YScV$_{2}$O$_{8}$ (I$\bar{4}$) by HSEsol (remark: doubtful: it includes the strain energy of another functional's geometry) -> enthalpy of mixing ΔH$_{mix}$ from the I41/a end members ScVO$_{4}$ and YVO$_{4}$ 12.17 meV per atom